DFT results

* Ca3Cu6As3Sb2P (P31m, No. 157): r2SCAN meta-GGA (remark: doubtful: the cell and its end members may not have kept one structure) formation energy referenced to the P3m1 phases of CaCu2AsSb and CaCu2AsP 10.17 meV per atom